We ran WC on a gold substitutional on aluminum (Au_Al) in Al2Hf (No. 227) (with 25% gold) and found that its density of states within about 0.4 eV of the Fermi level is 0.633 states/eV per atom. We ran MACE-MPA-0 (machine-learned potential) on AlY2Si2 (No. 71) and found that its formation energy is -0.74 eV/atom. When a neutral zirconium monovacancy (V_Zr) (site 1 of 2) in BiCo4Zr4Sb3 (No. 215) (24-atom supercell, referenced to the pure elements) is calculated with DFT (PBE), the formation energy is 3.93 eV. When Sn2Au3Ni3 (No. 166) is calculated with vdW-DF-cx, the density of states within about 0.4 eV of the Fermi level is 0.487 states/eV per atom. When a free-standing 2D crystal of α-molybdenum trichloride (layer count 1) is calculated with DFT-LDA, the electron affinity is 5.28 eV. We ran DFT (r2SCAN) on the (110) surface plane of Cr2Nb2CN (No. 99) (8.6 Å thick layer) and found that its surface energy is 2.01 J/m2. We ran DFT (PBEsol) on AlTlPAs (No. 156) and found that its lattice constant a is 4.102 Å and its lattice constant c is 6.827 Å. We ran DFT (PBE) on neutral hydrogen at an interstitial site (H_i) in dihafnium silicide (No. 140) (24-atom simulation cell, Si-rich chemical potentials) (remark: doubtful: it includes the strain energy of another functional's geometry) and found that its formation energy is -0.77 eV. We ran revPBE on the (11-20) surface plane of Pb2SSe (No. 166) (8.5 Å thick layer) (remark: doubtful: it includes the strain energy of another functional's geometry) and found that its surface energy is 0.23 J/m2. When Pb4AuRh (No. 97) is calculated with PET-OMAD-S (machine-learned potential), the bulk modulus is 74 GPa. When Hg4SeS3 (No. 215) is calculated with AM05, the volume is 27.2 Å³/atom. When AlCoPt (No. 107) is calculated with DFT (PBEsol), the formation energy is -0.45 eV/atom. When Sb4Se3Te2S (No. 8) is calculated with PBEsol+D3, the volume is 27.3 Å³/atom. We ran MACE-MPA-0 (machine-learned potential) on a neutral gallium monovacancy (V_Ga) (site 3 of 3) in GaInN2 (No. 156) (36-atom supercell, referenced to the pure elements) and found that its formation energy is 6.08 eV. We ran DFT (r2SCAN) on the (010) surface plane of In4O3Te3 (No. 8) (6.3 Å thick layer) (remark: doubtful: it includes the strain energy of another functional's geometry) and found that its surface energy is 0.46 J/m2. As measured, Si0.8Ge0.2 (alloy, amorphous) has an optical gap of 1.62 eV (film, hydrogenated (a-Si1-xGex:H), glow discharge). When a gallium substitutional on germanium (Ga_Ge) (site 1 of 2) in GeSi4 (No. 8) (with 25% gallium) is calculated with optB86b-vdW, the theoretical widest gap near the Fermi level is 0.269 eV and the theoretical gap between filled and empty levels is 0.000 eV. We ran rev-vdW-DF2 on a free-standing 2D crystal of gallium(II) sulfide (No. 166) (layer count 1) and found that its electron affinity is 4.03 eV. When the (11-20) surface plane of GeSnC2 (No. 160) (6.8 Å thick layer) is calculated with PET-MAD-S 1.6 (machine-learned potential), the surface energy is 0.80 J/m2. When LaLu (No. 187) is calculated with DFT (PBEsol), the volume is 31.1 Å³/atom. We ran DFT (PBE) on the (0001) surface of beta-Ge3N4 (P63/m) (7.7 Å film) (remark: doubtful: it includes the strain energy of another functional's geometry) and found that its surface energy is 1.93 J/m2. When PdPtAs4 (P21/c) is calculated with DFT (r2SCAN), the mean distance from Pt to its 6 nearest neighbours is 2.511 Å and the mean distance from Pd to its 6 nearest neighbours is 2.515 Å. We ran rSCAN on an antimony substitutional on germanium (Sb_Ge) (site 4 of 6) in SnSiGe2 (No. 6) (with 16.7% antimony) and found that its density of states within about 0.4 eV of the Fermi level is 0.249 states/eV per atom. Experimentally, ZnTe (F-43m) has an electronic permittivity of 7.3 (optical dielectric constant) and a refractive index of 2.98 (at 632 nm). We ran DFT-LDA on ZnTe (F-43m) (remark: doubtful) and found that its mean electronic relative permittivity is 9.172 and its long-wavelength refractive index (mean over directions) is 3.029. When a (010) film of CaSb2 (about 9 Å thick, with La for the outermost Ca) is calculated with DFT (PBE) (remark: doubtful), the density of states within about 0.2 eV of the Fermi level is 0.438 states/eV per atom. We ran DFT (r2SCAN) on the (11-20) surface plane of Pb3C2Ge (No. 156) (7.8 Å thick layer) and found that its theoretical band gap is 0.00 eV. In the lab, Al2O3 (phase not stated) shows a mean surface energy of 0.905 J/m² (polycrystal). We ran MACE-MPA-0 (machine-learned potential) on the (100) surface plane of theta-alumina (5.7 Å thick layer) and found that its surface energy is 0.58 J/m2. When the (110) surface plane of gallium niobate (No. 12) (10.8 Å thick layer) is calculated with DFT (r2SCAN), the ionization potential is 7.49 eV. We ran DFT (PBE) on a lead substitutional on scandium (Pb_Sc) (site 1 of 2) in AlSc2Y2N5 (No. 8) (with 25% lead) (remark: doubtful: the moment doesn't fit the electron count, so bands are partly filled on this k-mesh) and found that its net spin moment of the cell is 0.857 μB and its largest spin moment on one atom is 0.147 μB. When the (11-20) surface plane of AlInPAs (No. 160) (6.1 Å thick layer) is calculated with hybrid DFT (HSE06), the theoretical smallest direct gap is 1.221 eV. We ran PET-OMAD-S (machine-learned potential) on the (100) surface plane of AlAg3 (No. 139) (4.0 Å thick layer) and found that its surface energy is 1.19 J/m2. We ran PW91 on a tantalum substitutional on hafnium (Ta_Hf) (site 2 of 2) in WHf3Si8 (No. 38) (1-in-12 replacement) (remark: doubtful: it includes the strain energy of another functional's geometry) and found that its substitution energy is 0.80 eV. We ran DFT (PBE) on neutral hydrogen at an interstitial site (H_i) in RuVSr3O7 (No. 107) (calculated in a cell of 24 atoms) (remark: doubtful) and found that its density of states within about 0.4 eV of the Fermi level is 0.330 states/eV per atom, its net spin moment of the cell is 2.455 μB and its largest spin moment on one atom is 0.716 μB.